DFT results

With ωB97X-D3(BJ), we obtain for gaseous ClO3⁺ (singlet, cation of: chlorine trioxide) a Cl–O distance (center to ligand) of 1.391 angstrom and a ∠O–Cl–O of 120 °.